DFT results

Formula, Space group, Functional, Remark, CBM effective mass [m_0]
In3GaAlAs5, R3m, DFT (r2SCAN), -, 0.03
Ge5S4Te, C2/m, HSEsol, doubtful: the gap is so narrow that the bands may be inverted, 0.08
CaSc2ZrO6, R-3, MS1, -, 1.62
Li2YScSe4, P2/m, DFT (PBEsol), doubtful, 0.48
TlCdKCl6, "P312, #149", DFT (LDA), doubtful: it relaxed to a cell whose proportions differ from the given one's by over 8%, 0.60
Sr2Ca2Cd2As2SbP, Cm, DFT (r2SCAN), -, 0.15
Zn4SSe2Te, Amm2, DFT (LDA), -, 0.10
Mg2NaRbAs2, "P4mm, #99", DFT (PBEsol), -, 0.12
Ba2ZnAsP, Ima2, WC, -, 0.41
LiCsH4N2, "Pm, #6", DFT (r2SCAN), -, 0.48
Ti2Pt2GeSi, R3m, TASK, -, 0.58
Cd3Hg2ZnS6, P3m1, MS0, -, 0.10
Ga2CuAgS2Te2, "C2, #5", DFT (PBEsol), -, 0.06
YMgNS, "P4/mmm, #123", DFT (r2SCAN), -, 0.34
HfP2O6F2, "P-3m1, #164", rVV10, -, 0.91
Be2RbF5, "C2, #5", TASK, -, 0.62
SrOCl, "C2/m, #12", MN15-L, -, 1.00
Ga2Se2S, Cm, DFT (r2SCAN), -, 0.28
Li2TeSeO6F2, "Cm, #8", rVV10, -, 0.78
Be2Si2P3Sb, "C2, #5", HISS+SOC, -, 0.29
SnCsFBr2, "P21/m, #11", DFT (r2SCAN), -, 0.55
SrPdF6, Fm-3m, HSEsol, doubtful, 1.50
Al2GaScN4, "Cm, #8", DFT (PBEsol), -, 0.29
SnPb7Te8, "P4/mmm, #123", DFT (PBEsol), doubtful: the gap is so narrow that the bands may be inverted, 0.12
AlInTeS5, P1, DFT (PBEsol), -, 0.84
AuCs2Cl, "P4/mmm, #123", DFT (LDA), -, 0.32
LiGeP, R3m, r2SCAN+rVV10, -, 0.31
ZnCd2HgS3Se, Pm, MS0, -, 0.10
Cd5S3SeTe, "R3m, #160", DFT (r2SCAN), doubtful: the gap is so narrow that the bands may be inverted, 0.11
Rb2LaBiTeS3, Pm, DFT (PBEsol), doubtful, 0.33
HfRb2BrI5, "I4mm, #107", TASK, doubtful, 1.35
In2LiNaSe4, "I-4, #82", DFT (LDA), -, 0.20